{"compound": "monoclinic AuKPRb", "space_group": "P2₁/m", "method": "HSE06", "remark": "doubtful", "hole mass (harmonic mean over directions) [m_e]": 1.628}
{"compound": "tetragonal Al₃MnRh₂", "space_group": "P4/mmm", "method": "HSE06", "density of states within about 0.2 eV of the Fermi level [states/eV per atom]": 0.218, "spin polarisation near the Fermi level [%]": -29.09, "largest spin moment on one atom [μB]": 3.672}
{"compound": "orthorhombic NbPd₂", "space_group": "Immm", "system": "under an applied pressure of 4 GPa", "method": "PBEsol", "density of states within about 0.2 eV of the Fermi level [states/eV per atom]": 0.595, "mean Fermi velocity [10⁵ m/s]": 5.715}
{"compound": "orthorhombic Mo₂Ta₆Ti₃W", "space_group": "Immm", "method": "LDA", "remark": "doubtful: it includes the strain energy of another functional's geometry", "energy of mixing from TiTa2Mo and TiTa2W in the Immm structure [meV/atom]": 0.734}